DFT-r2SCAN predicts that TiAlGe [P4/nmm] has a ⟨q_Bader⟩(Ti) of 0.94 e, a ⟨q_Bader⟩(Al) of 1.04 e and a ⟨q_Bader⟩(Ge) of -1.98 e.
DFT-r2SCAN predicts that In5Ge [Cmmm] has a ⟨q_Bader⟩(In) of 0.09 e and a ⟨q_Bader⟩(Ge) of -0.46 e.
r2SCAN+rVV10 gives C10H10O6 [P-1] a ⟨q_Bader⟩(C) of 0.52 e, a ⟨q_Bader⟩(H) of 0.20 e and a ⟨q_Bader⟩(O) of -1.21 e.
r2SCAN+rVV10 predicts that ZrSnSe3S [Pmn2_1] has a ⟨q_Bader⟩(Zr) of 2.11 e, a ⟨q_Bader⟩(Sn) of 1.39 e, a ⟨q_Bader⟩(Se) of -0.81 e and a ⟨q_Bader⟩(S) of -1.07 e.
DFT-r2SCAN gives CeVOTe2 [C2/m] a ⟨q_Bader⟩(Ce) of 1.96 e, a ⟨q_Bader⟩(V) of 1.23 e, a ⟨q_Bader⟩(O) of -1.33 e and a ⟨q_Bader⟩(Te) of -0.93 e.
DFT-r2SCAN gives LaAlGe2O7 [P2_1/c] a ⟨q_Bader⟩(La) of 2.26 e, a ⟨q_Bader⟩(Al) of 2.59 e, a ⟨q_Bader⟩(Ge) of 2.49 e and a ⟨q_Bader⟩(O) of -1.40 e.
DFT-r2SCAN predicts that ZrTi2Pt4Sb4 [I-42m] has a ⟨q_Bader⟩(Zr) of 1.76 e, a ⟨q_Bader⟩(Ti) of 1.56 e, a ⟨q_Bader⟩(Pt) of -1.42 e and a ⟨q_Bader⟩(Sb) of 0.20 e.
DFT-r2SCAN gives 3R-Pr5Ni19 a ⟨q_Bader⟩(Pr) of 1.40 e and a ⟨q_Bader⟩(Ni) of -0.37 e.